Computed values

compound, symmetry, system, theory, remark, result
Ti2SiGe3, C222, -, r2SCAN, -, average DOS within approximately ±0.4 eV of the Fermi level 0.335 states/eV per atom; relative energy E_rel (reference: C2 ordering) -2.962 meV atom⁻¹
Hg2SSe, P-4m2, +0.5% biaxial strain in the (001) plane, PBE, -, unit cell dimension a 4.359 Å; length of lattice vector c 6.097 Å; crystallographic density D_x 7.343 g/cm^3; mean NN distance 2.639 Å; shortest Hg–neighbor distance in the first coordination shell 2.618 Å; longest Hg bond length in the first coordination shell 2.702 Å
CsKClI, R3m, -, WC, -, hole effective mass m_h* harmonically averaged over directions 1.657 m_0
TaMoS4, P-6m2, -1.2% biaxial strain in the (0001) plane, PBE+D3(BJ), -, average DOS within approximately ±0.2 eV of the Fermi level 0.384 states/eV per atom; energy relative to the unstrained structure 4.877 meV atom⁻¹; mean in-plane stress (negative in compression) -3.433 GPa
MgPt, P213, -1.5% biaxial strain in the (001) plane, SCAN, -, average DOS within approximately ±0.2 eV of the Fermi level 0.373 states/eV per atom
InAlO3, P63/mmc, -, PBE, -, electron band mass 0.26 m_0
monoclinic CoNi3GeSi3, "Pm, #6", -, PBEsol, -, unit cell dimension a 5.196 Å; unit-cell edge length b 3.257 Å; length of lattice vector c 5.686 Å; crystallographic density D_x 6.763 g/cm^3; mean NN distance 2.272 Å; lattice angle β of the conventional cell 90.10 deg
trigonal PbAs2O6, "P-31m, #162", -, PET-OMat-S (machine-learned potential), without LO-TO splitting, maximum zone-center phonon frequency (no LO-TO splitting) 697 cm-1
HgTiO3, R-3c, -2% uniaxial strain along [1-100], PBEsol, -, calculated bandgap 1.44 eV
hexagonal CdZnS2, "P63mc, #186", "(10-10) plane strained biaxially by +2%, remaining dimensions unchanged", LDA, -, hole effective mass m_h* harmonically averaged over directions 0.378 m_0; energy relative to the unstrained structure 8.883 meV atom⁻¹; mean in-plane stress (negative in compression) 3.177 GPa
cubic Cu8O2SeS, "F-43m, #216", ε_biax = -3% in the (001) plane, PBEsol, -, crystallographic density D_x 5.562 g/cm^3; mean NN distance 1.888 Å; shortest O–neighbor distance in the first coordination shell 1.808 Å; longest O bond length in the first coordination shell 1.860 Å; lattice strain perpendicular to the (001) planes 5.563 %
Ta2MoC3, P-3m1, -, PBEsol, -, formation enthalpy -0.42 eV atom⁻¹